Computed values

With HSE06 hybrid DFT, we obtain for the (100) surface of GaAl2As3 in Pmn21 (4.0 Å film) a VBM depth below vacuum of 5.99 eV. With r2SCAN+D3(BJ), we obtain for a free-standing 2D crystal of YHBrI in No. 160 (3-layer stack) (remark: doubtful) a VBM depth below vacuum of 6.57 eV. With r2SCAN meta-GGA, we obtain for the (100) surface plane of Sc2Ga3AlN6 in No. 12 (4.5 Å thick film) a VBM depth below vacuum of 3.23 eV. Calculations on the (100) surface plane of Tl2ZnF4 in No. 139 (8.2 Å thick film) with HISS yield a VBM depth below vacuum of 7.58 eV.